{"formula": "ZnCu4Y", "sg": "#187", "xc": "DFT-PBE", "signed spin polarisation of the current (majority +, minority −) [%]": 0.0}